Q: What does DFT-r2SCAN give for the •C≡Si3 defect near the interface of SiO₂ on polar-face 4H-SiC in model 4 (0.9 Å deep in 4H-SiC, interface 2, C-face (0001̄) 4H-SiC/SiO₂) (remark: one site in one model; the same calculation in HSE06 failed its lab check)?
A: The transition level above valence band of 4H-SiC (0/-1) is 1.15 eV.